Simulation summary

According to DFT-r2SCAN, an O atom (bonded to 3 Ga; 3.80 Å from the defect) at an O vacancy holding one H (charge +1; as H on metal; the missing O was bonded to 2 In and 1 Ga; nearest metals In at 2.0 Å, Ga at 2.0 Å, In at 2.1 Å, Ga at 3.0 Å and In at 3.5 Å) in amorphous InGaZnO4 of low density (5.24 g/cm³) (remark: not checked against measurements; a learned potential made the glass; without the cell's charged background, about 0.2 eV higher per unit of positive charge; with the core hole its sign may differ) has an initial-state O 1s binding-energy shift (relative to its element's mean in the defect-free film) of 0.17 eV and an initial-state O 1s binding-energy shift (relative to the same atom without the defect) of -0.46 eV.